Computed values

tetragonal TaOCl3 (P42/mnm, no. 136) by HSE → computed Eg^dir 4.41 eV
orthorhombic Rb2PdTeS (Imm2, no. 44) by HSE → computed Eg^dir 2.37 eV
ZnPd3Se4 (P-43n) by HSE → computed Eg^dir 0.44 eV, computed band gap with SOC 0.08 eV
monoclinic Tl4ZnNb2O8 (C2/m, no. 12) by HSE → computed Eg^dir 3.19 eV, computed band gap with SOC 3.12 eV, density ρ 6.27 g cm⁻³, formation energy with respect to competing phases 57 meV atom⁻¹
Rb2Li2Mg3H3F7 (Immm) by HSE → computed Eg^dir 7.33 eV, computed band gap with SOC 7.33 eV
monoclinic Sr3TiNb4O15 (Pc, no. 7) by HSE → computed Eg^dir 4.10 eV, computed band gap with SOC 3.61 eV
rhombohedral Cu3TiTe3I (R3m, no. 160) by HSE → computed Eg^dir 2.05 eV
orthorhombic Gd2WO6 (P212121, no. 19) by HSE → computed Eg^dir 4.95 eV